Simulation summary

With MACE-MPA-0 (machine-learned potential), we obtain for the (100) surface of HfPtSi2 (Pmn21) (8.2 Å film) a surface energy σ of 1.13 J m-2. With MACE-MPA-0 (machine-learned potential), we obtain for an AuCu3-type LuGa3(111) slab (9.6 Å film) a surface energy σ of 0.89 J m-2. Experiment gives Co (Fm-3m) a mean surface energy of 2.282 J/m² (high temperature, near melting point). Calculations on a fcc cobalt(110) slab (8.7 Å film) with GGA-PBE yield a surface energy σ of 2.47 J m-2. Calculations on a LiAg2Cd(110) slab (Fm-3m) (9.4 Å film) with revPBE+D3(BJ) (remark: doubtful: it includes the strain energy of another functional's geometry) yield a surface energy σ of 1.33 J m-2. Calculations on the (010) surface of FeSb2 (Pnnm) (9.8 Å film) with GGA-PBE yield a surface energy σ of 0.89 J m-2. Experiment gives the (110) surface of GaAs (F-43m) a surface energy of 0.86 J/m² (zinc-blende, (110) face). Calculations on a ZB gallium arsenide(110) slab (6.1 Å film) with bond-order (force field) yield a surface energy σ of 1.09 J m-2. With GGA-PBE, we obtain for the (100) surface of NbTiO4 (Cmmm) (6.6 Å film) (remark: doubtful: it includes the strain energy of another functional's geometry) a surface energy σ of 0.42 J m-2. Calculations on the (100) surface of Li2GeO3 (Cmc21) (14.4 Å film) with WC (remark: doubtful: it includes the strain energy of another functional's geometry) yield a surface energy σ of 0.68 J m-2.